First-principles data

Ga1 Pd1 Y1 (Pnma) by r2SCAN → atomic volume 20 A^3/atom
Tl3TaO4 (P63) by r2SCAN → atomic volume 25 A^3/atom